{"compound": "gallium(III) nitride", "space_group": "P63mc", "system": "wurtzite structure, in tension along [10-10], other stresses relaxed", "method": "r2SCAN meta-GGA", "shortest Ga–N bond length at peak stress among bonds present in the unstrained crystal [Å]": 1.95, "maximum Ga–N bond length at peak stress (bonds as defined in the unstrained crystal) [Å]": 2.20}